First-principles data

formula	symmetry	theory	result
CuNa2Se2	Cmc2_1	r2SCAN meta-GGA	perceptual lightness L* 38; CIELAB a* 5; CIELAB b* 11; chroma C* 13
PdErP	Pnma	r2SCAN meta-GGA	electron occupation of the 5d subshell per erbium atom 2.2; electron occupation of the 4d subshell per palladium atom 9.3; centre of gravity of the occupied Pd 4d states with respect to the Fermi energy -3.83 eV; electron occupation of the 3p subshell per phosphorus atom 3.8; centre of gravity of the occupied P 3p states with respect to the Fermi energy -4.15 eV
SnHgAg2Te2S2	C2	r2SCAN+rVV10	bulk modulus K 43 GPa
Y3Zn	Immm	r2SCAN meta-GGA	real part of the dielectric function at 633 nm 1.7; imaginary part of the dielectric function at 633 nm 16